clean anatase-TiO2(101) slab, O atom (bonded to C, and to Ti of the surface) of intact adsorbed HCOOH, adsorbed at a surface density of 0.86 × 10¹⁴ per cm² by PBEsol ΔSCF on r2SCAN+rVV10 geometries (remark: not checked against measurements) -> ΔBE(O 1s) vs. O bonded to C in HCOOH(g) -0.70 eV
TiN(001)/a-ZrO2/TiN(001) stack with 5.2 extra O atoms per nm², O atom (bonded to 2 Ti at 1.92 to 2.09 Å and 1 Zr at 2.03 Å; 2.5 Å from the defect's centre; 1.8 Å into the amorphous ZrO2 from the electrode's outer plane) at interstitial O (1.7 Å into the amorphous ZrO2 from the electrode's outer plane) in a stack by r2SCAN ΔSCF (remark: atoms' shifts narrowly missed their lab check; one small model of the interface; includes a wider rearrangement of the stack; atoms move off their sites) -> O 1s core-level shift (CLS) referenced to the same atom in the defect-free cell -0.54 eV
amorphous In-Ga-Zn-O (In:Ga:Zn = 1:3:2), O atom (of a hydroxyl; neighbours Zn at 2.07 Å (which has 4 O), In at 2.12 Å (5 O); H at 0.974 Å; 0.97 Å from the defect) at interstitial H (charge +1; as a hydroxyl; nearest metals Zn at 2.4 Å, Zn at 2.5 Å, In at 2.6 Å, Ga at 2.6 Å and In at 2.7 Å) by r2SCAN ΔSCF (remark: a learned potential made the glass; without the cell's charged background, about 0.2 eV higher per unit of positive charge) -> ΔE_B(O 1s) with respect to the pristine-film O average 0.85 eV
glassy InGaZnO4, O atom (neighbours Ga at 1.94 Å (which has 4 O), Zn at 1.98 Å (5 O), In at 2.16 Å (6 O), In at 2.17 Å (6 O); 2.43 Å from the defect) at interstitial H (charge -1; as H on metal; nearest metals Ga at 1.6 Å, Zn at 1.8 Å, Ga at 2.9 Å, In at 3.0 Å and Ga at 3.2 Å) by LAK ΔSCF on r2SCAN geometries (remark: not checked against measurements; a learned potential made the glass; usually not the lowest form at this charge; without the cell's charged background, about 0.2 eV higher per unit of positive charge) -> ΔE_B(O 1s) with respect to the pristine-film O average -0.13 eV